Computed values

Q: What does DFT-HSE06 give for the Bi_Ga defect in β-Ga2O3 (space group C2/m, no. 12) (charge +1, spin 1/2, on the Ga site with 6 O at a mean 2.00 Å, about Cs symmetry, nucleus: O with 3 Ga at 1.89 to 2.12 Å and 1 Bi at 2.25 Å, 2.25 Å from the atom with the most spin, mean of 2 alike)?
A: The isotropic ¹⁷O hyperfine coupling a is -47.5 MHz, the axial ¹⁷O hyperfine coupling b (A∥ = a + 2b) is -15.7 MHz, the quadrupole coupling eQVzz/h of ¹⁷O is -2.06 MHz, the field-gradient asymmetry η is 0.42, the net spin on the atom (in its Voronoi cell) is 0.091 electrons and the net s spin on the atom (in its PAW sphere) is 0.006 electrons.

Q: What does rev-vdW-DF2 on r2SCAN+rVV10 geometries give for the reaction Si-C + H2 → Si-H + H-C of one molecule with one Si-C bond in hydrogenated amorphous silicon carbonitride (SiCN:H) with 21% H (modelled as Si46N32C26H28) (at one 2.03 Å bond picked for a low transition state, with the attacked Si bonded to 2 N and 2 C, and the leaving C to 4 Si at angles of 112°, 121° and 131° to the bond) (remark: barely checked against measurements; the glass is a bond-switching model; other bonds change too; this glass's gap and easiest reactions may be those of defects; probably about 0.2 eV too low, to judge by coupled cluster on molecules)?
A: The transition-state energy (relative to the free gas and the empty glass) is 1.49 eV and the activation barrier (from the molecule's lowest state beside the bond) is 1.40 eV.

Task: estimate the DD-r2SCAN result for Zn on Si's site next to interstitial Si in diamond cubic Si (space group Fd-3m) (net spin 1 μB at charge +1 and 0 μB at charge 0) (remark: it has rearranged away from the named sites).
Answer: mass-weighted displacement ΔQ between the charge states (+1/0) 0.27 amu^½ Å and largest displacement of an atom between the charge states (+1/0) 0.01 Å

Q: What does ωB97M-V/SMD//B3LYP-D4 give for the aqueous cleavage of the Si-O bond of Si(CH3)(OH)2-OSiH3 (a cluster model of a low-k organosilicate) by H3PO4 (no further explicit waters, etchant at 1 mol/L, direct path with no adduct) (remark: this method missed its lab check)?
A: The Gibbs energy of the reactant complex relative to the separated reactants (25 °C) is 9.6 kJ/mol, the Gibbs energy of the transition state relative to the separated reactants (Si-O forms, Si-O breaks and H transfer, 25 °C) is 99.0 kJ/mol and the Gibbs energy of the product complex relative to the separated reactants (25 °C) is 18.5 kJ/mol.

Q: What does ωB97M-V/C-PCM//B3LYP-D4 give for the aqueous cleavage of the Si-Si bond of Si(SiH3)F2-SiH3 (a cluster model of silicon) by F⁻ (2 further explicit waters, etchant at 1 mol/L, an alternative to the lowest path found, associative path) (remark: this method missed its lab check; rough, as a constrained structure stands in for a saddle)?
A: The Gibbs energy barrier at 25 °C (largest rise from the reactants or any minimum reached first) is 58.3 kJ/mol.

Q: What does ωB97M-V//ωB97X-D3(BJ) give for the gas-phase dissociation S(NEt2)2⁺ → S(NEt2) + NEt2⁺ (rearranged) (remark: not checked against measurements)?
A: The dissociation energy at 0 K is 0.13 eV.

Q: What does DD-RSH-CAM give for interstitial Li in zinc-blende ZnS (space group F-43m)?
A: The distance from the Li atom to its nearest neighbour, S (charge +1) is 2.30 Å.

Task: estimate the RPBE result for tetragonal MoSi2(110)/bcc Ta(110) coincidence interface with Sb substituting for Si (interfacial solute density of one atom per 1.06 nm², 3:7 surface cells in coincidence at 24.7°, tantalum layer strained by 1.4% and -3.1%) (remark: the same calculation in r2SCAN missed its lab check; an idealized interface, with no sites tried inside the Ta; the conductor would break within itself first).
Answer: Rice-Wang change in the work of separation per solute atom (negative if embrittling) (solute on the Ta fracture surface) -2.50 eV

Q: What does HSE06 on r2SCAN+rVV10 geometries give for a HfSe2 monolayer on a polar CuBiP2Se6 monolayer ((√3×√3)R30° on (1×1), polar layer strained to fit, with HfSe2 on its Cu-bearing face and its dipole pointing toward that face) (remark: not checked against measurements)?
A: The valence band maximum relative to the vacuum above (at 0.50 of the way from Γ to M in the supercell's folded zone) is -6.013 eV, the share of the valence band maximum on layer 1 from the bottom is 97 %, the share of the valence band maximum on layer 2 from the bottom is 3 %, the conduction band minimum relative to the vacuum above (at M in the supercell's folded zone) is -4.823 eV, the share of the conduction band minimum on layer 1 from the bottom is 1 % and the share of the conduction band minimum on layer 2 from the bottom is 99 %.

Q: What does r2SCAN+rVV10 give for CHF3 adsorbed on a bare In0.5Ga0.5As(110) slab (molecularly adsorbed at 0.69 per nm²) (remark: the alloy is an ordered stand-in)?
A: The net Bader charge on the adsorbate is -0.04 e and the vacuum level shift on adsorption is 0.01 eV.

Task: estimate the PBEsol (partly with r2SCAN force constants) + T-matrix and Boltzmann transport result for the B_O defect in MgO (space group Fm-3m, no. 225) (neutral defect with 3 unpaired electrons) (remark: the same calculation in r2SCAN missed its lab check; leaves out scattering by the defect's spin or reorientation).
Answer: threshold defect concentration (lowering the lattice thermal conductivity at 300 K by 10%) 5.7e+19 cm⁻³

Q: What does HSE06 ΔSCF on r2SCAN geometries give for a Ga atom (with a share of the trapped electrons; neighbours O at 1.83, 1.86 and 1.96 Å; nearest metal In at 2.62 Å; 3.91 Å from the defect) at interstitial H (charge -1; as a hydroxyl; nearest metals Zn at 2.4 Å, Ga at 2.4 Å, Ga at 2.4 Å, Ga at 2.5 Å and Ga at 2.7 Å) in amorphous In-Ga-Zn-O (In:Ga:Zn = 1:4:1) (remark: not checked against measurements; a learned potential made the glass; metals trap two of the electrons, and in HSE06 such forms are almost never as stable as charge +1; includes a lasting rearrangement of the glass; without the cell's charged background, about 0.2 eV higher per unit of positive charge)?
A: The core-level Ga 2p binding-energy shift (relative to its element's mean in the defect-free film) is -0.73 eV.

Q: What does DFT-HSE06 give for a Ge-site vacancy close to the SiO2/Si0.25Ge0.75(001) interface with relaxed Si0.25Ge0.75 (d_int = 9.0 Å in Si0.25Ge0.75 (interface #2), 1NN shell: 3 Ge, 1 Si) (remark: one site in one model)?
A: The net spin moment (charge state +1) is 1 μB, the shortest distance across the vacancy, Ge-Ge (charge state +1) is 3.67 Å and the largest Hirshfeld spin of one atom, on Ge (charge state +1) is 0.30 μB.

Q: What does r2SCAN ΔSCF on r2SCAN+rVV10 geometries give for an O atom (bonded to C, and to Hf of the surface; one of 2 alike) of intact adsorbed Cr(CO)6 on hydroxylated m-HfO2(-111) with terminal and bridging OH coverages of 2.3 and 2.3 nm⁻² (adsorbed at an areal density of 0.76/nm²) (remark: its lab check passed, but had no case like this; a bond of the surface opens)?
A: The core-level O 1s binding energy (from the vacuum level of the adsorbate-free surface, calibrated to one measured line) is 538.20 eV, the core-level O 1s binding-energy shift (relative to the substrate's own line) is 2.99 eV, the initial-state part of the O 1s shift (relative to the substrate's own line) is 2.48 eV and the final-state (screening) part of the O 1s shift (relative to the substrate's own line) is 0.51 eV.

Q: What does HSE06 on r2SCAN geometries give for an O atom (bonded to 1 In and 3 Zn at 1.95 to 2.08 Å) (the higher in coupling of 2 such) in amorphous In-Zn oxide (In:Zn = 1:3) (defect-free, quenched sample 5) (remark: such values missed their lab check; a learned potential made the glass)?
A: The quadrupole coupling C_Q of ¹⁷O is 2.21 MHz.

Q: What does DFT-r2SCAN give for a free-standing 1.78 nm thick (10-10) film of Ta2N (space group P-3m1, no. 164) (20 atomic planes thick, tantalum outermost on each side, initially 0.89 Å from the tantalum plane beneath) (remark: magnetic here, unlike the bulk, perhaps spuriously; functionals differ widely on its moments)?
A: The largest atomic magnetic moment is 0.22 μB, the lowest atomic magnetic moment (negative if opposed to the largest) is -0.22 μB and the net sum of the atomic magnetic moments (per 20-atom cell) is 0.00 μB.